- beta-Si₃N₄, Hᵢ–Hᵢ, charge -1, spin 1/2, about Cs symmetry, nucleus: Si with 4 N at 1.70 to 1.74 Å, 3.13 Å from the atom with the most spin: r²SCAN on HSE06 geometries (remark: this charge is never the stable one) net spin within the atom's Voronoi cell 0.033 electrons
- Si, point defect Yᵢ, charge 0, spin 3/2, about Td symmetry, nucleus: Si with 4 Si at 2.35 to 2.36 Å, 8.07 Å from the atom with the most spin, mean of 24 alike: HSE (remark: the ground state is unsure; probably depends on the cell's size) net spin within the atom's Voronoi cell 0.007 electrons, atomic s spin population ρs (PAW sphere) 0.001 electrons
- alpha-quartz SiO₂, Hf_Si–Oᵢ, charge -1, spin 1/2, about C1 symmetry, nucleus: Hf with 5 O at 1.94 to 2.05 Å, part of the defect, 2.04 Å from the atom with the most spin: r²SCAN on HSE06 geometries net spin within the atom's Voronoi cell -0.017 electrons
- 3C-SiC (F-43m), vacancy of C next to a vacancy of C, 3C polytype, charge +1, spin 1/2, about Cs symmetry, nucleus: Si with 4 C at 1.88 to 1.89 Å, 3.05 Å from the atom with the most spin, mean of 2 alike: HSE net spin within the atom's Voronoi cell 0.014 electrons, atomic s spin population ρs (PAW sphere) 0.002 electrons, l = 1 component of the spin population in the atom's PAW sphere 0.006 electrons, integrated d spin density inside the atomic PAW sphere 0.003 electrons
- monoclinic HfO2 (P21/c), Ni on Hf's site, charge -2, spin 1, about C1 symmetry, nucleus: O with 2 Hf at 1.99 to 2.01 Å and 1 Ni at 2.05 Å, 2.05 Å from the atom with the most spin: r²SCAN on HSE06 geometries net spin within the atom's Voronoi cell 0.066 electrons
- GaP, point defect Gaᵢ, charge 0, spin 1/2, about Cs symmetry, nucleus: Ga with 4 P at 2.33 to 2.38 Å, 2.93 Å from the atom with the most spin: HSE (remark: this charge is never the stable one; the state is in doubt) net spin within the atom's Voronoi cell 0.022 electrons, atomic s spin population ρs (PAW sphere) 0.004 electrons, l = 1 component of the spin population in the atom's PAW sphere -0.002 electrons, integrated d spin density inside the atomic PAW sphere 0.012 electrons
- ZnGaInO₄ (#10), Sn_Ga–Oᵢ, Ga and Zn ordered in rows, charge 0, spin 1/2, about C1 symmetry, nucleus: Zn with 5 O at 1.94 to 2.14 Å, 2.14 Å from the atom with the most spin, mean of 2 alike: HSE (remark: this charge is never the stable one) net spin within the atom's Voronoi cell -0.005 electrons, atomic s spin population ρs (PAW sphere) -0.006 electrons, l = 1 component of the spin population in the atom's PAW sphere -0.006 electrons, integrated d spin density inside the atomic PAW sphere 0.007 electrons
- Si2N2O (Cmc21), Fe on Si's site, charge -1, spin 5/2, about C1 symmetry, nucleus: Si with 1 O at 1.58 Å and 3 N at 1.73 to 1.74 Å, 3.18 Å from the atom with the most spin: DD-PBE0 on HSE06 geometries net spin within the atom's Voronoi cell 0.013 electrons